Simulation summary

Calculations on an ultrathin sheet of ordered In0.5Ga0.5Se (R3m) (2 layers thick) with PBEsol+D3(BJ) (remark: doubtful) yield an ionization potential (IP) of 5.28 eV.

Calculations on an ultrathin sheet of Hf3S4Se2 (C2/m) (2 layers thick) with PBE0@PBE yield an ionization potential (IP) of 6.66 eV.